First-principles data

theta-aluminum oxide
functional: r²SCAN
remark: doubtful: it includes the strain energy of another functional's geometry
E_f: -3.34 eV/atom
experiment: Al2O3 (phase not stated): formation enthalpy -1676 kJ/mol, or -3.474 eV/atom (298.15 K)

beta-AlGaO3
functional: r²SCAN
remark: doubtful: it includes the strain energy of another functional's geometry
E_f: -2.65 eV/atom

Pb6Sn4Se3STe6 (C2, No. 5)
functional: MACE-MPA-0 (machine-learned potential)
E_f: -0.42 eV/atom

ZrTiSi2 (P21/m, No. 11)
functional: DFT-LDA
E_f: -0.89 eV/atom

SnPtS3Se (Pm, No. 6)
functional: DFT-LDA
remark: doubtful: it includes the strain energy of another functional's geometry
E_f: -0.50 eV/atom

Zn4SeO3 (Amm2, No. 38)
functional: SevenNet-l3i5 (machine-learned potential)
E_f: -1.08 eV/atom

Na2LiBi3S6 (C2/m, No. 12)
functional: GGA-PBEsol
remark: doubtful: it includes the strain energy of another functional's geometry
E_f: -0.77 eV/atom

lithium hexafluorohafnate (P-31m, No. 162)
functional: PET-MAD-S 1.6 (machine-learned potential)
E_f: -3.73 eV/atom

Ta2WMo (Immm, No. 71)
functional: r²SCAN
remark: doubtful: it includes the strain energy of another functional's geometry
E_f: -0.07 eV/atom

Ba2SrZr2SnO9 (Cmmm, No. 65)
functional: r²SCAN
E_f: -3.22 eV/atom

SiGe (R-3m)
functional: GGA-PBEsol
remark: doubtful: it includes the strain energy of another functional's geometry
E_f: 0.02 eV/atom

Ag2IBr (P4/nmm)
functional: PET-OMat-S (machine-learned potential)
E_f: -0.36 eV/atom

Ga2SeS (R3m, No. 160)
functional: MACE-MPA-0 (machine-learned potential)
remark: doubtful: it includes the strain energy of another functional's geometry
E_f: -0.61 eV/atom

TiGe2O6 (C2/c, No. 15)
functional: GGA-PBEsol
E_f: -2.18 eV/atom

VMnB2 (Amm2)
functional: r²SCAN
remark: doubtful
E_f: -0.65 eV/atom

2H-gallium(II) sulfide
functional: SevenNet-0 (machine-learned potential)
remark: doubtful: it includes the strain energy of another functional's geometry
E_f: -0.64 eV/atom
experiment: formation enthalpy -194.1 kJ/mol, or -1.006 eV/atom (298 K)

In5GaAs2P4 (P1, No. 1)
functional: r²SCAN
E_f: -0.39 eV/atom

ZrSeS2 (Pm, No. 6)
functional: r2SCAN+D3(BJ)
E_f: -1.41 eV/atom

La2Y2ScAl3O12 (P-4, No. 81)
functional: GGA-PBEsol
E_f: -3.45 eV/atom

MgZnO2 (P3m1, No. 156)
functional: GGA-PBEsol
E_f: -2.07 eV/atom

Ni3RuSi8 (Pm-3m, No. 221)
functional: GGA-PBE
E_f: -0.37 eV/atom

SnCuO2 (P4mm, No. 99)
functional: PBE+D3(BJ)
E_f: -0.79 eV/atom

Pt2NiCd (C2/m, No. 12)
functional: PET-OMat-S (machine-learned potential)
E_f: -0.12 eV/atom

TaMoC2 (Imm2)
functional: GGA-PBEsol
E_f: -0.24 eV/atom

WMoTe4 (Pmma, No. 51), sheet, 1 layer thick
functional: WC
remark: doubtful: it includes the strain energy of another functional's geometry
E_f: -0.12 eV/atom

MgZn2-type ScOs2
functional: GGA-PBE
E_f: -0.37 eV/atom

W2SeTe3 (C2/m, No. 12)
functional: rev-vdW-DF2
E_f: -0.16 eV/atom

Ag8S3O (F-43m, No. 216)
functional: GGA-PBEsol
E_f: 0.04 eV/atom

zincblende gallium phosphide (F-43m, No. 216)
functional: PET-OMat-S+D3(BJ) (machine-learned potential)
E_f: -0.40 eV/atom
experiment: formation enthalpy -102 kJ/mol (cubic)

B1 sodium iodide
functional: TPSS
remark: doubtful: it includes the strain energy of another functional's geometry
E_f: -1.40 eV/atom
experiment: formation enthalpy -288 kJ/mol (298 K)

In5GaSe6 (Cm, No. 8), sheet, 1 layer thick
functional: PBE+D3(BJ)
E_f: -0.42 eV/atom

HfTiZr2O8 (P-42m)
functional: MACE-MPA-0 (machine-learned potential)
E_f: -3.46 eV/atom